Nitrogen interstitial at the 90-degree Si-core basal-plane Shockley partial in hexagonal SiC (P6₃mc) (4H polytype, Burgers vector 1/3⟨1-100⟩, line along ⟨11-20⟩, glide plane (0001), core structure: glide set, with the single-period reconstruction, one defect per 12.3 Å of line) was studied in dielectric-dependent r²SCAN hybrid on r²SCAN geometries (remark: the same calculation in r2SCAN missed its lab check in Si), where its Eb to the dislocation (q = 0, Eb > 0 attractive) equals 3.69 eV.
An O atom (bonded to 1 Ga and 2 Zn; 3.22 Å from the defect) at an O vacancy (charge +2; the missing O was bonded to 1 Ga and 2 Zn; nearest metals Zn at 2.4 Å, Ga at 2.4 Å, Zn at 3.0 Å, Zn at 3.2 Å and Zn at 3.5 Å) in amorphous GaZnO_x (Ga/Zn = 1/2) was studied in LAK on r²SCAN geometries (remark: such values missed their lab check; a learned potential made the glass), where its NQCC C_Q for ¹⁷O equals 4.84 MHz.